Computed values

O vacancy plus added SH near the interface between amorphous SiO<sub>2</sub> and the amorphous InGaZnO<sub>4</sub> beneath it, depth in a-InGaZnO<sub>4</sub> = 0.8 Å, relative to interface 1
functional: hybrid DFT (HSE06)
remark: one site in one model; a metastable level; the glass itself may hold the carrier; the passivant doesn't stay bonded at the defect; includes a wider rearrangement of the stack; an unsure charge correction; this method missed its lab check
transition level above valence band of amorphous InGaZnO4 (+3/+2): 2.12 eV

defect complex of C_O and H near the interface of amorphous HfO<sub>2</sub> on amorphous InGaZnO<sub>4</sub>, depth in a-InGaZnO<sub>4</sub> = 0.9 Å, relative to interface 1
functional: HISS
remark: one site in one model; one charge is only metastable; the glass itself may hold the carrier; includes a wider rearrangement of the stack; an unsure charge correction; the same calculation in HSE06 missed its lab check
transition level above valence band of amorphous InGaZnO4 (+5/+4): 4.05 eV
transition level above valence band of amorphous InGaZnO4 (+3/-1): 4.19 eV

Ga vacancy with 3 added H near the amorphous Al<sub>2</sub>O<sub>3</sub>/amorphous InGaZnO<sub>4</sub> interface, depth in a-InGaZnO<sub>4</sub> = 2.2 Å, relative to interface 1
functional: DFT (r2SCAN)
remark: one site in one model; one charge is only metastable; the glass itself may hold the carrier; the passivant doesn't stay bonded at the defect; the defect moves or rebonds away from this site; includes a wider rearrangement of the stack; its depth differs with its charge; the same calculation in HSE06 missed its lab check
transition level above valence band of amorphous InGaZnO4 (+1/0): -0.06 eV